1. SrMg5N2Sb2 (I4/mmm): PBE0-1/3 (remark: doubtful: it includes the strain energy of another functional's geometry) E_mix (ref. Sr₃NSb and Mg₃NSb, both Pm3̄m) 81.07 meV per atom